We ran DD-RSH-CAM on a Mo interstitial defect (Mo_{i}) in cubic diamond (C) (remark: a lower state may be missing; not converged with the cell's size; this method missed its lab check on levels) and found that its 300 K emission peak width (FWHM) for capture of a CBM electron by the +1 charge state is 0.51 eV.